Computed values

crystal, symmetry, method, average volume per atom [A^3/atom]
SbPt7, "Fm-3m, cubic", AM05, 15.5
HfNbC2, "P4/mmm, tetragonal", DFT (PBE), 11.9